Computed values

## GaAl$_7$N$_8$ (Cm), Fe$_{\mathrm{i}}$, an ordered alloy
HSE results
remark: a lower state may be missing; a charge may not be stable; a further charge may be stable; this method missed its lab check
highest stable charge: 3 e
lowest stable charge: -2 e

## amorphous In-Zn-O with In:Zn = 2:1, O atom (bonded to 3 In; 3.13 Å from the defect) at an O vacancy holding one H (charge -1; as H on metal; the missing O was bonded to 3 In; nearest metals In at 1.5 Å, In at 2.1 Å, In at 2.4 Å, Zn at 2.4 Å and In at 3.6 Å)
HSE06 on r2SCAN geometries results
remark: such values missed their lab check; a learned potential made the glass; it may ionize in a larger cell; metals trap two of the electrons, and in HSE06 such forms are almost never as stable as charge +1; includes a lasting rearrangement of the glass
quadrupole coupling C_Q of ¹⁷O: -5.17 MHz

## ligand redistribution WOF$_4$(g) + AlH$_3$(g) → WH(O)F$_3$(g) + AlH$_2$F(g)
ωB97X-D3(BJ) results
transition-state entropy at 298 K and 1 bar (relative to the separated reactants, singlet path, step 2 of 2): -127.9 J/(mol K)
zero-point contribution to the transition-state enthalpy (relative to the separated reactants, singlet path, step 2 of 2): 9.4 kJ/mol

## reaction CH$_2$C(CH$_2$)C(CH$_2$)CH$_2$* → CH$_2$C(CH)C(CH$_2$)CH$_2$* + H* on Ru/Si-terminated CsCl-type RuSi(110)
rev-vdW-DF2 results
remark: not checked against measurements
reaction energy (each species adsorbed separately): 0.50 eV

## gas-phase reaction Nb((CH3)3CN)(N(CH3)2)3 → NbH((CH3)3CN)(N(CH3)2)2 + CH3NCH2
transition-state theory on ωB97M(2)//PBE0-D3(BJ) with Lindemann falloff results
remark: the same calculation in ωB97M-V missed its lab check on main-group rates; the saddle lies below the separated products
log10 of the rate constant in s⁻¹ (300 °C, in 100 Pa of N2): -3.4

## β-Si3N4 (P63/m), P on Si's site next to interstitial H, net spin 1 μB at charge -1 and 0 μB at charge -2
HISS results
remark: it has rearranged away from the named sites; one charge is never the lowest (negative U); such values missed their lab check
relaxation energy (charge -1, from the geometry of charge -2): 1.39 eV
Huang Rhys factor (charge -1, from the geometry of charge -2): 27
effective phonon energy (charge -1, along the -1/-2 configuration coordinate): 47 meV
relaxation energy (charge -2, from the geometry of charge -1): 1.26 eV
Huang Rhys factor (charge -2, from the geometry of charge -1): 21
effective phonon energy (charge -2, along the -1/-2 configuration coordinate): 54 meV

## the gas-phase reaction SiI3N(CH3)2 → SiIN(CH3)2 + I2
rev-vdW-DF2//PBE0-D3(BJ) results
remark: not checked against measurements
reaction enthalpy at 298 K: 235.4 kJ/mol

## gas-phase ion-pair formation e⁻ + Sn(allyl) → Sn⁺ + allyl⁻ + e⁻
PBE0-D3(BJ)//ωB97X-D3(BJ) results
remark: not checked against measurements
thermochemical threshold energy at 0 K: 8.80 eV

## PdBi (P63/mmc), (0001) top surface, current along [11-20], single crystal with fully diffuse surfaces
r2SCAN + a Boltzmann size-effect model results
remark: not checked against measurements; its bulk resistivity comes from a calculation that missed its lab check
thin-film resistivity at 295 K (5 nm thick): 22.3 μΩ cm
thin-film resistivity at 295 K (10 nm thick): 16.6 μΩ cm
thin-film resistivity at 295 K (20 nm thick): 13.4 μΩ cm

## the aqueous cleavage of the Si-O bond of SiF2-O in the ring SiF2O(SiH2O)2 (a cluster model of strained SiO2) by acid hydrolysis with H3O⁺, 3 further explicit waters, etchant at 1 mol/L, associative path
ωB97M-V/SMD//B3LYP-D4 results
remark: this method missed its lab check; probably too high, as the hydronium must stay beside the bond
Gibbs energy of the reactant complex relative to the separated reactants (25 °C): 33.8 kJ/mol
Gibbs energy of the first intermediate relative to the separated reactants (adduct, 25 °C): 68.3 kJ/mol
Gibbs energy of the second transition state relative to the separated reactants (2 H transfers, 25 °C): 78.6 kJ/mol
Gibbs energy of the second intermediate relative to the separated reactants (adduct, 25 °C): 66.3 kJ/mol
Gibbs energy of the product complex relative to the separated reactants (25 °C): 34.8 kJ/mol

## gaseous CClBr3, name: tribromochloromethane
B2GP-PLYP-D3(BJ)//ωB97X-D3(BJ) results
vertical ionization energy: 10.22 eV

## insertion reaction Zn(CH$_3$)$_2$ + SiCl$_2$ → Zn(SiCl$_2$CH$_3$)(CH$_3$) in the gas phase
ωB97M-V on a saddle from the learned potential OrbMol-v2 results
remark: not checked against measurements; DFT didn't confirm this saddle
transition-state electronic energy relative to the separated reactants (singlet path): -14.7 kJ/mol

## a-InGaZnO (In:Ga:Zn = 2:1:1), O atom (bonded to 1 In and 2 Ga; 3.34 Å from the defect) at an O vacancy holding one H (charge +1; as H on metal; the missing O was bonded to 1 In, 1 Ga and 1 Zn; nearest metals Ga at 1.8 Å, In at 2.3 Å, Zn at 2.6 Å, Ga at 3.3 Å and Zn at 3.5 Å)
HSE06 on r2SCAN geometries results
remark: such values missed their lab check; a learned potential made the glass
quadrupole coupling C_Q of ¹⁷O: 5.29 MHz

## amorphous InGaZnO4 of low density (5.53 g/cm³), Ga atom (neighbours O at 1.79, 1.82, 1.85 and 1.94 Å; nearest metal Ga at 3.01 Å; 2.51 Å from the defect) at interstitial H (charge +1; as a hydroxyl; nearest metals Zn at 2.5 Å, Ga at 2.5 Å, Zn at 2.5 Å, Ga at 2.7 Å and Zn at 3.0 Å)
r²SCAN results
remark: such values missed their lab check; a learned potential made the glass; the sign means little, as η is near 1
quadrupole coupling C_Q of ⁷¹Ga: 19.0 MHz
field-gradient asymmetry η: 0.91

## uncharged 180° domain wall in an NbOI2-type monolayer of NbOCl2, started within a pair of chains, two walls per 2 cells
DFT-LDA results
remark: not checked against measurements; the wall may be at a saddle, and functionals differ widely
wall energy (negative if stripes are preferred): 0.36 meV/Å
peak polar displacement between the walls as a share of the uniform layer's: 0.86

## reaction TiCpCl3* + Si* → TiCpCl2* + SiCl* on Si-terminated C54-TiSi2(111)
rev-vdW-DF2 results
remark: the surface itself rearranges; the barrier may be too low, as DFT didn't follow the whole path; DFT didn't follow the whole path; the saddle is mainly another motion than the bond's breaking
Ti-Cl distance in the transition state (breaking bond): 2.64 Å
Cl-Si distance in the transition state (forming bond): 2.26 Å
magnitude of the transition state's imaginary frequency (rigid slab): 41 cm-1
net Bader charge on the adsorbate in the transition state: -0.91 e
zero-point correction to the forward barrier: -0.01 eV

## uncovered Mo(110) vs. NH$_2$/NH-terminated amorphous Si$_3$N$_4$ (4.3 and 4.3 per nm² respectively), initial uptake of MoCl5 after the inhibitor tris(dimethylamino)(methyl)silane (100 Pa; a layer with a one-molecule gap in each cell wherever it stays), precursor at 10 Pa
transition-state theory on r2SCAN+rVV10 (no better than guessing on published processes) results
remark: this method missed its lab check on sticking probabilities; first steps on ideal surfaces, not a film's selectivity; one patch of a glass that a learned potential made; the slab has a lower form; this approach missed its lab check on selectivity; uptake on Mo(110) may be too high; uptake on Si3N4 may be too high
log10 of the uptake rate on Mo(110) over that on Si3N4 (250 °C): 0.0
log10 of the uptake rate on Mo(110) over that on Si3N4 (400 °C): 0.1

## gaseous BMe2(NSi2H6), name: (disilylamino)dimethylborane
ωB97M-V//ωB97X-D3(BJ) results
remark: not checked against measurements; the ion is at best metastable
adiabatic electron affinity: -0.86 eV
anion vertical detachment energy: 0.67 eV

## one Pt atom in Cu(100) (substitutional site, top surface layer)
rev-vdW-DF2 results
remark: this method missed its lab check on pure metals
substitution energy (Pt taken from solid Pt, Cu returned to solid Cu): -0.33 eV
segregation energy (from the like site 5.4 Å deep, negative if this site is favored): 0.22 eV

## surface reaction IrI$_2$_ads → IrI_ads + I_ads on IrAl(110), Al/Ir termination
optB88-vdW//rev-vdW-DF2 results
remark: this method puts whole depositions too far uphill
reaction energy (each species adsorbed separately): 0.40 eV

## NbB2 (P6/mmm), Co migration by the vacancy mechanism, on Nb's site, paired with a vacancy of Nb
RPBE on r2SCAN geometries results
remark: the same calculation in r2SCAN missed its lab check; an upper bound; a lower path may be missing
activation energy of diffusion at a fixed vacancy concentration: 4.61 eV

## elementary step CH$_3$C(CH$_2$)N* + O* → CH$_3$C(CH)N* + OH* on Mo(110)
harmonic transition-state theory on optB88-vdW//rev-vdW-DF2 results
remark: the same calculation in rev-vdW-DF2 missed its lab check on barriers
log10 of the forward rate constant in s⁻¹ (200 °C, per site at unit coverages): 0.0
log10 of the forward rate constant in s⁻¹ (300 °C, per site at unit coverages): 2.3
log10 of the forward rate constant in s⁻¹ (400 °C, per site at unit coverages): 3.9
log10 of the backward rate constant in s⁻¹ (300 °C, per site at unit coverages): 8.1

## wurtzite GaN, nearest-neighbor N$_{\mathrm{i}}$–Al$_{\mathrm{Ga}}$ pair, charge +1, spin 1, about Cs symmetry, nucleus: Ga with 4 N at 1.90 to 1.98 Å, 2.68 Å from the atom with the most spin
HSE results
remark: the isotropic part lacks core polarization
isotropic ⁶⁹Ga hyperfine coupling a: 44.1 MHz
axial ⁶⁹Ga hyperfine coupling b (A∥ = a + 2b): 11.0 MHz

## elementary step *Al(CH$_3$CH(CH$_2$)CH$_3$) + *H → *Al + *CH$_3$CH(CH$_3$)CH$_3$ on the Al/Co termination of CoAl(110)
optB88-vdW//rev-vdW-DF2 results
remark: this method puts whole depositions too far uphill
reaction energy (each species adsorbed separately): 0.68 eV

## a-InGaZnO (In:Ga:Zn = 1:4:1), Ga atom (bonded to 4 O at 1.86 to 1.90 Å) (the lower in coupling of 2 such), defect-free, quenched sample 1
r²SCAN results
remark: such values missed their lab check; a learned potential made the glass
quadrupole coupling C_Q of ⁷¹Ga: -9.3 MHz
field-gradient asymmetry η: 0.56

## Si (Fd$\bar{3}$m), recoil event initiated on the silicon sublattice, bonded to 4 Si, 144-atom cell at 0 K, kicked along [-1 -0.32 -0.49], 54° from pointing at a bonded neighbour, on a line that passes 0.6 Å from the Si atom 4.5 Å ahead
r2SCAN molecular dynamics results
greatest kinetic energy of any other atom (after a recoil of 17.2 eV): 2.9 eV

## Be-doped wurtzite Al$_{0.67}$Sc$_{0.33}$N with 6.25% cation substitution and compensating N vacancies on 2.08% of N sites, stress-free, one quasi-random Al29Sc16Be3N47 cell, uniform polarization reversal through the layered hexagonal structure
GGA-PBEsol results
remark: not checked against measurements
switching barrier: 66.9 meV per formula unit
energy of the reversed state relative to the start, with the dopants left in place: 28.6 meV per formula unit
spontaneous polarization (half the charge switched along c): 103.3 μC/cm²

## β-Ga2O3 (C2/m), Zn on Ga's site, tetrahedral Ga site, charge -1, no free-carrier scattering, 1e20 defects/cm³, averaged over directions
r2SCAN + T-matrix and Boltzmann transport results
remark: this method missed its lab check on dopants that give free carriers; the defect's scattering is probably a little low; probably a little high, from the phonon mesh
reduction of the lattice thermal conductivity at 300 K: 5.3 %
added thermal resistivity at 300 K: 3.0 m K/kW

## amorphous SiOCN with 11% H (modelled as Si40O40N18C10H14), one CH4 molecule, at one cell's bottleneck, in a ring of 11 Si, 2 C, 2 N and 7 O atoms, centred 2.29 Å from the nearest atom of the undisturbed glass, closest contact H to H 1.88 Å
r2SCAN+rVV10 results
remark: not checked against measurements; the glass is a bond-switching model
barrier to permeation (highest point of the easiest path through the glass, relative to the free gas): 0.32 eV
barrier to diffusion (highest point of the easiest path through the glass, relative to the lowest site): 0.67 eV
zero-point correction to the barrier to permeation: 0.11 eV

## reaction Ru(acac)2(CO)2(g) + 2 SiH4(g) → Ru(s) + 2 SiH3OC(CH3)(CHC(CH3)(O))(g) + 1/4 Hacac(g) + 3/4 CO2(g), Hacac: acetylacetone (enol), acac: acetylacetonate
CCSD(T) with measured sublimation enthalpies results
reaction enthalpy at 298 K: -1.16 eV

## Ge-doped anatase TiO$_2$ (1 Ge replacing Ti per 8 f.u.), stress-free, space group P-42m, the ideal anatase cell's axes a ≤ b, single domain at 0 K and fixed strain
r2SCAN+rVV10 with PBEsol's Born charges and ε∞ results
remark: this method missed its lab check
permittivity between fields of ±1 MV/cm (along b): 42.9
polarization induced by 1 MV/cm (along b): 3.71 μC/cm²
energy density stored at 1 MV/cm (along b): 1.85 J/cm³

## gas-phase EI fragmentation pathway CuCl(CO) + e⁻ → [CuCl]⁺ + CO + 2e⁻
B2GP-PLYP-D3(BJ)//ωB97X-D3(BJ) results
remark: not checked against measurements
thermochemical threshold energy at 0 K: 12.04 eV